First-principles data

Formula  Symmetry  Functional  ZnInAl–ZnHgAl mixing energy (P4/nmm endmembers as reference) [meV atom⁻¹]
Zn$_{2}$InHgAl$_{2}$ intermetallic  #99  r2SCAN+D3(BJ)  1.757